Computed values

| Formula | Space group | Case | Theory | Remark | Result |
|---|---|---|---|---|---|
| stannite copper cadmium germanium selenide | I-42m | ε<sub>biax</sub> = -3.6% in the (001) plane | PET-OMAD-S (machine-learned potential) | - | energy relative to the unstrained cell 12.98 meV/atom; mean in-plane stress, positive in tension -2.623 GPa |
| geikielite (magnesium titanate) | R-3 | uniaxially strained by -1.5% along [0001] | PET-MAD-S 1.6 (machine-learned potential) | - | energy relative to the unstrained cell 1.751 meV/atom; uniaxial stress, positive in tension -3.705 GPa |
| MgCd4Se5 | R3m | +2.4% biaxial strain in the (0001) plane, other dimensions held | r2SCAN+D3(BJ)-ATM | - | energy relative to the unstrained cell 11.62 meV/atom; mean in-plane stress, positive in tension 2.636 GPa |
| chalcopyrite CuBSe<sub>2</sub> | I-42d | ε<sub>biax</sub> = -4.5% in the (100) plane | vdW-DF-cx | - | energy relative to the unstrained cell 30.17 meV/atom; mean in-plane stress, positive in tension -6.211 GPa |
| NaCl-type cadmium selenide | - | ε<sub>biax</sub> = +1.2% in the (110) plane | PET-MAD-S 1.6 (machine-learned potential) | - | energy relative to the unstrained cell 1.994 meV/atom; mean in-plane stress, positive in tension 1.222 GPa |
| ZnSe | P3m1 | +1% biaxial strain in the (0001) plane | vdW-DF-cx | - | energy relative to the unstrained cell 1.712 meV/atom; mean in-plane stress, positive in tension 1.001 GPa |
| trigonal ordered Sn<sub>0.6</sub>Ge<sub>0.4</sub>S<sub>2</sub> | P-3m1 | ε<sub>biax</sub> = -2.4% in the (0001) plane | r2SCAN+rVV10 | - | energy relative to the unstrained cell 14.61 meV/atom; mean in-plane stress, positive in tension -4.679 GPa |
| hexagonal LaCO<sub>3</sub>F | P-62m | sheared by +3.6% between the [0001] and [11-20] axes | PET-MAD-S 1.6 (machine-learned potential) | - | energy relative to the unstrained cell 1.721 meV/atom; shear stress 1.255 GPa |
| monoclinic Sb<sub>2</sub>SO<sub>6</sub> | C2/c | ε<sub>biax</sub> = -1.5% in the (010) plane | DFT-PBEsol | - | energy relative to the unstrained cell 1.395 meV/atom; mean in-plane stress, positive in tension -1.146 GPa |
| GaPbIO6 | P312 | -0.5% biaxial strain in the (0001) plane | MACE-MPA-0 (machine-learned potential) | - | energy relative to the unstrained cell 0.532 meV/atom; mean in-plane stress, positive in tension -1.182 GPa |
| tetragonal Li<sub>2</sub>CdI<sub>4</sub> | P-42m | ε<sub>biax</sub> = +2.4% in the (001) plane | DFT-PBEsol | - | energy relative to the unstrained cell 0.997 meV/atom; mean in-plane stress, positive in tension 0.189 GPa |
| tetragonal ordered Mg<sub>0.5</sub>Zn<sub>0.5</sub>O | P4/nmm | ε<sub>biax</sub> = -3% in the (001) plane, all other strains zero | rigid-ion Morse (force field) | - | energy relative to the unstrained cell 25.18 meV/atom; mean in-plane stress, positive in tension -16.00 GPa |
| rhombohedral Pb<sub>3</sub>CdS<sub>2</sub>Se<sub>2</sub> | R3m | uniaxially strained by -1.5% along [11-20] | PET-OMAD-S (machine-learned potential) | - | energy relative to the unstrained cell 0.771 meV/atom; uniaxial stress, positive in tension -0.691 GPa |
| MoSi2-type Au<sub>2</sub>Al | - | ε<sub>biax</sub> = +1% in the (001) plane, all other strains zero | MACE-MPA-0 (machine-learned potential) | - | energy relative to the unstrained cell 2.800 meV/atom; mean in-plane stress, positive in tension 2.587 GPa |
| orthorhombic ZrMoS<sub>4</sub> | Pmmn | uniaxially strained by +3.6% along [100] | GFN1-xTB (tight binding) | doubtful: it relaxed to a cell whose proportions differ from the given one's by over 8% | energy relative to the unstrained cell 6.986 meV/atom; uniaxial stress, positive in tension 2.879 GPa |
| cubic ordered Mg<sub>0.25</sub>Zn<sub>0.75</sub>Te | P-43m | ε<sub>biax</sub> = +3% in the (110) plane, all other strains zero | DFT (LDA) | - | energy relative to the unstrained cell 17.02 meV/atom; mean in-plane stress, positive in tension 2.912 GPa |
| MgGaTlSe2Te2 | C2 | +1.5% shear strain between [001] and [010] | AM05 | - | energy relative to the unstrained cell 0.361 meV/atom; shear stress 0.251 GPa |
| Na2TiTeO6 | R3 | -1.6% biaxial strain in the (0001) plane | DFT-PBEsol | - | energy relative to the unstrained cell 5.732 meV/atom; mean in-plane stress, positive in tension -4.662 GPa |
| monoclinic MgPb<sub>2</sub>SnS<sub>4</sub> | P2/m | uniaxially strained by +2.4% along [100] | PET-OMat-S (machine-learned potential) | - | energy relative to the unstrained cell 2.503 meV/atom; uniaxial stress, positive in tension 1.401 GPa |
| orthorhombic Cu<sub>2</sub>ZnSiSe<sub>2</sub>Te<sub>2</sub> | Fmm2 | uniaxial strain ∥ [001]: +2%, transverse dimensions constant | DFT-r2SCAN | - | energy relative to the unstrained cell 2.527 meV/atom; uniaxial stress, positive in tension 1.680 GPa |
| tetragonal Pb<sub>3</sub>Sn<sub>2</sub>SeTe<sub>4</sub> | I4mm | uniaxial strain ∥ [100]: +2.4%, transverse dimensions constant | DFT-PBEsol | - | energy relative to the unstrained cell 4.302 meV/atom; uniaxial stress, positive in tension 1.810 GPa |
| rhombohedral Cd<sub>3</sub>HgS<sub>2</sub>Se<sub>2</sub> | R3m | sheared by +2.25% between the [0001] and [11-20] axes | r2SCAN+D3(BJ)-ATM | - | energy relative to the unstrained cell 0.551 meV/atom; shear stress 0.292 GPa |
| hexagonal NaLuO<sub>2</sub> | P6<sub>3</sub>/mmc | uniaxial strain ∥ [1-100]: +2%, transverse dimensions constant | DFT-r2SCAN | - | energy relative to the unstrained cell 4.021 meV/atom; uniaxial stress, positive in tension 4.784 GPa |
| monoclinic TaNbO<sub>2</sub>Br<sub>4</sub>I<sub>2</sub> | Cm | uniaxially strained by +0.8% along [001] | r2SCAN+D3(BJ) | - | energy relative to the unstrained cell 0.096 meV/atom; uniaxial stress, positive in tension 0.133 GPa |